Calculated properties

## SnO in Cmce, (001) face
r²SCAN+rVV10 results
electron affinity (semilocal DFT): 3.58 eV
E_vac − E_VBM (semilocal DFT): 5.04 eV
experimental value: SnO (P4/nmm): electron affinity 3.8 eV (printed film about 4 nm thick, UPS), ionisation energy 4.65 eV (film, p-type, measured in air, photoelectron spectroscopy in air)

## SiS2 in P21/c, (100) face
r²SCAN+rVV10 results
electron affinity (semilocal DFT): 3.39 eV
E_vac − E_VBM (semilocal DFT): 6.75 eV

## CdZnS2 in P-4m2, (100) surface
r²SCAN+rVV10 results
electron affinity (semilocal DFT): 4.31 eV
E_vac − E_VBM (semilocal DFT): 6.22 eV

## inverse trirutile Cr2WO6 in P42/mnm, (110) surface
r²SCAN+U+rVV10 results
electron affinity (semilocal DFT): 5.30 eV
E_vac − E_VBM (semilocal DFT): 7.05 eV

## MgAl2GeN4 in Pmn21, (010) face
r²SCAN+rVV10 results
remark: about 0.4 eV less on a face of like energy
electron affinity (semilocal DFT): 1.81 eV
E_vac − E_VBM (semilocal DFT): 5.88 eV

## Nd2NiCoO6 in P21/c, (11-3) surface
r²SCAN results
remark: 4f levels left out
electron affinity (semilocal DFT): 5.22 eV
E_vac − E_VBM (semilocal DFT): 5.64 eV

## AlSe in R-3m, (0001) face
r²SCAN+rVV10 results
electron affinity (semilocal DFT): 4.06 eV
E_vac − E_VBM (semilocal DFT): 5.40 eV

## MoOF3 in Cmcm, (100) face
r²SCAN+rVV10 results
remark: the crystal distorts in a learned potential
electron affinity (semilocal DFT): 6.68 eV
E_vac − E_VBM (semilocal DFT): 6.86 eV

## SrCa3O4 in Pm-3m, (100) face
r²SCAN results
remark: from the mean of two faces 0.8 eV apart
electron affinity (semilocal DFT): 0.07 eV
E_vac − E_VBM (semilocal DFT): 3.98 eV

## Dy4Te3S4 in C2/m, (11-1) face
r²SCAN+rVV10 results
remark: 4f levels left out
electron affinity (semilocal DFT): 3.96 eV
E_vac − E_VBM (semilocal DFT): 5.62 eV

## Pb2P2O7 in P-1, (001) surface
r²SCAN results
electron affinity (semilocal DFT): 2.24 eV
E_vac − E_VBM (semilocal DFT): 6.35 eV

## TbAgSe2 in I41md, (100) face
r²SCAN+rVV10 results
remark: a learned potential puts a cut that couldn't be used 0.10 J/m² lower; the crystal distorts in a learned potential; 4f levels left out
electron affinity (semilocal DFT): 3.26 eV
E_vac − E_VBM (semilocal DFT): 4.23 eV

## zincblende MgSe, (110) face
r²SCAN+rVV10 results
electron affinity (semilocal DFT): 3.23 eV
E_vac − E_VBM (semilocal DFT): 6.56 eV

## HoCrO4Br in C2/m, (001) surface
r²SCAN+rVV10 results
remark: 4f levels left out
electron affinity (semilocal DFT): 6.16 eV
E_vac − E_VBM (semilocal DFT): 6.74 eV

## Ge2P2S6 in Pc, (010) surface
r²SCAN+rVV10 results
electron affinity (semilocal DFT): 3.76 eV
E_vac − E_VBM (semilocal DFT): 6.11 eV

## CdZn4Se4S in Imm2, (010) surface
r²SCAN+rVV10 results
electron affinity (semilocal DFT): 4.28 eV
E_vac − E_VBM (semilocal DFT): 6.04 eV

## Zn2SnS4 in I-4, (001) face
r²SCAN+rVV10 results
electron affinity (semilocal DFT): 4.20 eV
E_vac − E_VBM (semilocal DFT): 6.13 eV

## HoTaO4 in C2/c, (010) surface
r²SCAN results
remark: 4f levels left out
electron affinity (semilocal DFT): 3.29 eV
E_vac − E_VBM (semilocal DFT): 7.93 eV

## Zn2Ta2O7 in C2/m, (021) face
r²SCAN+rVV10 results
remark: about 1.5 eV less on a face of like energy; the crystal distorts in a learned potential
electron affinity (semilocal DFT): 4.58 eV
E_vac − E_VBM (semilocal DFT): 8.48 eV

## Ga4Sb3As in P-43m, (110) surface
r²SCAN+rVV10 results
electron affinity (semilocal DFT): 4.52 eV
E_vac − E_VBM (semilocal DFT): 4.68 eV

## Al8GeO14 in Pmc21, (100) face
r²SCAN results
remark: a learned potential puts a cut that couldn't be used 0.81 J/m² lower
electron affinity (semilocal DFT): 3.65 eV
E_vac − E_VBM (semilocal DFT): 6.34 eV

## SrSiF6 in R-3m, (11-20) face
r²SCAN+rVV10 results
electron affinity (semilocal DFT): 0.91 eV
E_vac − E_VBM (semilocal DFT): 9.62 eV

## Ge(TeO3)2 in P21/c, (011) surface
r²SCAN+rVV10 results
electron affinity (semilocal DFT): 2.40 eV
E_vac − E_VBM (semilocal DFT): 6.80 eV

## rock-salt SrO in Fm-3m, (100) surface
r²SCAN+rVV10 results
electron affinity (semilocal DFT): 0.24 eV
E_vac − E_VBM (semilocal DFT): 3.99 eV
experimental value: SrO (Fm-3m): electron affinity 1 eV

## Hg3BeTe4 in I-42m, (001) face
r²SCAN+rVV10 results
remark: about 0.5 eV more on a face of like energy
electron affinity (semilocal DFT): 4.24 eV
E_vac − E_VBM (semilocal DFT): 4.82 eV

## thortveitite-type Cd2As2O7, (110) face
r²SCAN+rVV10 results
remark: about 0.5 eV more on a face of like energy
electron affinity (semilocal DFT): 4.71 eV
E_vac − E_VBM (semilocal DFT): 7.22 eV

## Ba5Nb4O15 in P-3m1, (0001) surface
r²SCAN+rVV10 results
electron affinity (semilocal DFT): 2.05 eV
E_vac − E_VBM (semilocal DFT): 5.24 eV

## Ba3CaTi4O12 in I4mm, (310) face
r²SCAN+rVV10 results
electron affinity (semilocal DFT): 3.48 eV
E_vac − E_VBM (semilocal DFT): 5.82 eV

## TlV2SbO8 in Pnma, (101) face
r²SCAN results
electron affinity (semilocal DFT): 4.02 eV
E_vac − E_VBM (semilocal DFT): 7.49 eV

## OI-HfO2, (121) face
r²SCAN results
electron affinity (semilocal DFT): 2.72 eV
E_vac − E_VBM (semilocal DFT): 7.54 eV
experimental value: HfO2 (phase not stated): electron affinity 2.5 eV

## Bi4GeSe7 in P-3m1, (0001) surface
r²SCAN+rVV10 results
electron affinity (semilocal DFT): 4.99 eV
E_vac − E_VBM (semilocal DFT): 5.65 eV

## NiSn(BO3)2 in R-3, (10-14) face
r²SCAN+U+rVV10 results
electron affinity (semilocal DFT): 3.80 eV
E_vac − E_VBM (semilocal DFT): 7.78 eV